Calculated properties

## Ti3FeCu in Fmmm
SOGGA results
remark: doubtful: it includes the strain energy of another functional's geometry
energy of formation: -0.10 eV per atom

## rhombohedral Bi2Sb2STe5 in R3m
PET-OMat-S+D3(BJ) (machine-learned potential) results
bulk modulus: 34 GPa